Calculated properties

| formula | case | method | remark | result |
|---|---|---|---|---|
| pristine W(110) | reaction [Cl]* + Hf(NMe2)4 → NMe2* + [Cl]Hf(NMe2)3 (Hf(NMe2)4 = tetrakis(dimethylamido)hafnium) at a full inhibitor layer of trichloro(propyl)silane (bound by Si(nPr)Cl3 → SiC3H7* + 3 Cl*; 1.3 per nm²), A = 1.48 nm², P = 10 Pa | transition-state theory on r²SCAN+rVV10 | not checked against measurements; from a constrained structure, not a true saddle; with estimated vibrations | log10 of the net rate per site in s⁻¹, ignoring competing reactions (150 °C) 4.0; log10 of the net rate per site in s⁻¹, ignoring competing reactions (250 °C) 2.6; log10 of the net rate per site in s⁻¹, ignoring competing reactions (350 °C) 1.1 |
| amorphous SiO2 with 4.1 OH per nm² | reaction O-H* + SiMe3(NHSiMe3) → O-SiMe3* + SiMe3(NH2) (SiMe3(NHSiMe3) = hexamethyldisilazane), 1.45 nm² cell, gas at 10 Pa | transition-state theory on optB88-vdW//r²SCAN+rVV10 | r2SCAN+rVV10 missed its lab check on sticking probabilities; one patch of a glass that a learned potential made; the reference surface relaxed to a lower form; the slab has a lower form | log10 of the net rate per site in s⁻¹, ignoring competing reactions (150 °C) 4.1; log10 of the net rate per site in s⁻¹, ignoring competing reactions (250 °C) 3.7; log10 of the net rate per site in s⁻¹, ignoring competing reactions (350 °C) 2.6; log10 of the net rate per site in s⁻¹, ignoring competing reactions (450 °C) 1.8 |
| pristine Ru(0001) | reaction HfCp2Cl2 → Hf(C5H5)2Cl* + Cl* (HfCp2Cl2 = dichlorobis(cyclopentadienyl)hafnium) at a full inhibitor layer of bis(dimethylamino)dimethylsilane (bound by SiMe2(NMe2)2 → SiC6H17N2* + ½ H2; 1.9 per nm²), less one molecule per cell,, A = 1.57 nm², P = 10 Pa | transition-state theory on rev-vdW-DF2//r²SCAN+rVV10 | not checked against measurements; from a constrained structure, not a true saddle; the product can fall back, so it assumes a further step that takes 1 s; with estimated vibrations | log10 of the net rate per site in s⁻¹, ignoring competing reactions (150 °C) -6.0; log10 of the net rate per site in s⁻¹, ignoring competing reactions (250 °C) -7.6; log10 of the net rate per site in s⁻¹, ignoring competing reactions (350 °C) -8.7 |
| amorphous Al2O3 with 7.2 OH per nm² | reaction MoCl5 → MoCl4* + Cl* at a full inhibitor layer of acetic acid (bound by AcOH + OH* → C2H3O2* + H2O; 5.4 per nm²), 1.11 nm² cell, gas at 10 Pa | transition-state theory on HSE06-D3(BJ)//r²SCAN+rVV10 | not checked against measurements; from a constrained structure, not a true saddle; one patch of a glass that a learned potential made; the final products' energy is unknown; the reference layer relaxed to a lower form; the slab has a lower form; with estimated vibrations | log10 of the net rate per site in s⁻¹, ignoring competing reactions (250 °C) -27.2; log10 of the net rate per site in s⁻¹, ignoring competing reactions (400 °C) -21.7; log10 of the net rate per site in s⁻¹, ignoring competing reactions (550 °C) -18.1 |
| bare (100) face of TiN | reaction Mo(PhEt)2 → C16H19Mo* + H* (by C-H scission, on the surface's metal atoms; Mo(PhEt)2 = bis(ethylbenzene)molybdenum) at a full inhibitor layer of 3-hexyne (bound by hexyne → C6H9* + ½ H2; 2.8 per nm²), less one molecule per cell,, A = 1.78 nm², P = 10 Pa | transition-state theory on r²SCAN+rVV10 | not checked against measurements; a spectator ligand has slipped on or left its metal; a structure isn't fully relaxed; an unconfirmed saddle; assumes that the H is carried off; with estimated vibrations | log10 of the net rate per site in s⁻¹, ignoring competing reactions (150 °C) -5.4; log10 of the net rate per site in s⁻¹, ignoring competing reactions (250 °C) -4.8; log10 of the net rate per site in s⁻¹, ignoring competing reactions (350 °C) -4.3 |
| pristine Cu(111) | reaction TaCl5 → TaCl4* + Cl* at a full inhibitor layer of butanethiol (bound by BuSH → C4H9S* + ½ H2; 6.1 per nm²), less one molecule per cell,, A = 1.48 nm², P = 10 Pa | transition-state theory on r²SCAN+rVV10 | not checked against measurements; the product can fall back, so it assumes a further step that takes 1 s; with estimated vibrations | log10 of the net rate per site in s⁻¹, ignoring competing reactions (250 °C) -15.2; log10 of the net rate per site in s⁻¹, ignoring competing reactions (400 °C) -14.6; log10 of the net rate per site in s⁻¹, ignoring competing reactions (550 °C) -14.3 |
| amorphous Si3N4 with 4.3 NH2 and 4.3 NH per nm², carrying the product of N-H* + Ru(C6H6)(chd) → N-Ru(C6H6)(chd·H)* | reaction Ru(C6H6)(chd·H)* + H2 → Ru(chd·H)(H2)* + C6H6 (with the co-reactant's H-H bond parted), A = 1.16 nm², P = 10 Pa | transition-state theory on optB88-vdW//r²SCAN+rVV10 | not checked against measurements; a lower path may exist; its edge-sharing tetrahedra may be unusually reactive; one patch of a glass that a learned potential made; the precursor's own reaction is doubtful; the slab has a lower form | log10 of the net rate per site in s⁻¹, ignoring competing reactions (150 °C) -1.5; log10 of the net rate per site in s⁻¹, ignoring competing reactions (250 °C) -0.5; log10 of the net rate per site in s⁻¹, ignoring competing reactions (350 °C) 0.1; log10 of the net rate per site in s⁻¹, ignoring competing reactions (450 °C) 0.5 |
| amorphous HfO₂ film surface with an areal OH density of 6.7/nm² | reaction [C6H5N]H* + Hf(NMe2)4 → [C6H5N]Hf(NMe2)3* + HNMe2 (Hf(NMe2)4 = tetrakis(dimethylamido)hafnium) at a full inhibitor layer of aniline (bound by aniline + OH* → C6H6N* + H2O; 4.2 per nm²), less one molecule per cell,, A = 1.19 nm², P = 10 Pa | transition-state theory on optB88-vdW//r²SCAN+rVV10 | not checked against measurements; one patch of a glass that a learned potential made; with estimated vibrations | log10 of the net rate per site in s⁻¹, ignoring competing reactions (150 °C) -7.8; log10 of the net rate per site in s⁻¹, ignoring competing reactions (250 °C) -7.4; log10 of the net rate per site in s⁻¹, ignoring competing reactions (350 °C) -7.2 |
| Si(100)-(2×1) with H-Si-Si-H surface dimers (one H per dimer atom) | reaction Si-H* + RuCp2 → Si-Ru(C5H5)* + CpH (RuCp2 = bis(cyclopentadienyl)ruthenium), A = 1.18 nm², P = 10 Pa | transition-state theory on rev-vdW-DF2//r²SCAN+rVV10 | this method missed its lab check on sticking probabilities | log10 of the net rate per site in s⁻¹, ignoring competing reactions (150 °C) -15.2; log10 of the net rate per site in s⁻¹, ignoring competing reactions (250 °C) -11.6; log10 of the net rate per site in s⁻¹, ignoring competing reactions (350 °C) -9.6; log10 of the net rate per site in s⁻¹, ignoring competing reactions (450 °C) -8.1 |